compound & case & functional & shortest H–Cu interatomic distance [Å] & QTAIM (Bader) atomic charge of the H solute [e] & GB expansion along the plane normal, referenced to the clean GB [Å] \\
\hline
fcc Cu Σ3(112)[11̄0] symmetric tilt GB with H solute & interstitial impurity, 1.6 impurity atoms per nm² & r²SCAN & 1.73 & -0.27 & 0.04 \\